First-principles data

Task: estimate the LDA + Landauer transport result for the Σ11 (113) twin boundary in B20 CoSi (remark: the same calculation in r2SCAN missed its lab check on pure metals' clean boundaries; sensitive to the cell, as the crystal has few channels; its magnetic state is unsure).
Answer: spin-up resistance-area product 65.6 fΩ m² and RA_↓ 65.6 fΩ m²

Q: What does DFT (LDA) give for polar o-Hf0.5Zr0.5O2 with 6.25% of the cations replaced by Mg and 3.12% of the O sites left vacant as compensation (relaxed lattice parameters and positions (zero stress), one Hf15Zr15Mg2O62 SQS, no configurational averaging)?
A: The average clamped static dielectric constant is 23.4, the static dielectric constant along the long a axis at fixed strain is 19.9, the static relative permittivity ε_r along the b axis at constant strain is 24.1 and the low-frequency dielectric constant along [001], the polar axis, at constant strain is 26.1.